Task: estimate the DFT-LDA result for SnCu₂Ni (space group P4/mmm).
Answer: theoretical energy gap 0.00 eV

Q: What does PBEsol+D3(BJ) give for SrLi2SiTe4 (space group I-42m)?
A: The theoretical minimum vertical band gap is 0.271 eV.

Q: What does HSE give for Ga₂InAu (space group P4/mmm)?
A: The lowest optical-branch frequency at the BZ center (negative for an imaginary mode) is -28.01 cm⁻¹.

Task: estimate the r²SCAN result for lithium hexafluoroarsenate (space group Fm3̄m).
Answer: volume per atom 13.2 A^3/atom